LuGeNO₂ (Imma); r2SCAN; electron effective mass m* 0.75 m_e
γ-In₄Cu₉, at p = 2.5 GPa; r2SCAN (remark: without LO-TO splitting); highest phonon wavenumber at q = 0 (without LO–TO splitting) 239 1/cm